First-principles data

According to PBE, the (010) surface of Si2GeN4 in P21/m (7.4 Å film) has an IP of 5.75 eV.
According to HSE06@PBE, InGaTe$_{2}$ in P6$_{3}$mc, #186 has a calculated smallest valence-to-conduction band gap at the same k-point of 0.834 eV.
According to PBE, the (001) face of diamond-cubic Ge in Fd-3m, #227 (14.4-Å-thick slab passivated with hydrogen) has an electron affinity (EA) of 3.99 eV.
At the PET-OMat-S (machine-learned potential) level, the point defect Pd$_{Cu}$ in Al$_{2}$Cu in P-3m1, #164 (substituted fraction x = 1/9) shows a ΔE$_{sub}$ of -1.33 eV.
At the PET-OMat-S+D3(BJ) (machine-learned potential) level, KInTe2 in I4/mcm shows a maximum phonon frequency at Γ (simulation cell) of 184.0 1/cm.
According to HSE06@PBE, vacancy-ordered double perovskite Cs$_{2}$PbCl$_{6}$ in Fm-3m, #225 has a calculated energy gap of 2.52 eV.
According to PBE, a (001) film of Co (thickness ~14 Å, Rh replacing the outermost Co atoms) has an E$_{vac}$ − E$_{F}$ of 5.04 eV.
According to PBEsol, Si$_{2}$GeO$_{6}$ in C2, #5 (remark: doubtful) has a directional harmonic mean hole mass ⟨1/m$_{h}$*⟩⁻¹ of 3.427 m₀.
According to PBE, a sheet of TiSn$_{4}$S$_{10}$ has an IP of 6.44 eV.
According to rev-vdW-DF2, a sheet of PbSnO$_{2}$ in P4mm, #99 (layer number N = 1) (remark: doubtful) has an IP of 4.52 eV.
At the PBE level, S substituting for P in Ga2PAs in P3m1 (11.1% S) shows a calculated E$_{LUMO}$ − E$_{HOMO}$ of 0.000 eV.
At the LDA (VWN) level, a sheet of Bi$_{2}$Te$_{2}$Se in R3m, #160 (2-layer) shows a calculated smallest valence-to-conduction band gap at the same k-point of 0.542 eV. In the lab, bulk Bi2Te2Se (R-3m) shows a band gap of 0.29 eV (maximum of Bi2Te3-Bi2Se3 solid solutions, near this composition).
According to SevenNet-l3i5 (machine-learned potential), Si$_{3}$SnC$_{2}$ in P321, #150 has a volume of 14.9 Å³ per atom.
At the PBEsol level, ZnCd$_{3}$Te$_{4}$ in P-43m, #215 shows a density ρ of 5.810 g/cm^3, an avg. NN distance r$_{NN}$ of 2.710 Å, a unit cell dimension a of 6.390 Å, an average distance d$_{avg}$ from Zn to the 4 nearest atoms of 2.651 Å and an average distance d$_{avg}$ from Cd to the 4 nearest atoms of 2.808 Å.
At the rigid-ion Morse (force field) level, Ba2SrCaTi4O12 in Imm2 (remark: doubtful) shows a bulk modulus B$_{0}$ of 167 GPa.
According to PBEsol, a sheet of NiNb$_{2}$S$_{5}$ in Cmcm, #63 (layer number N = 1) has an E$_{vac}$ − E$_{F}$ of 5.53 eV.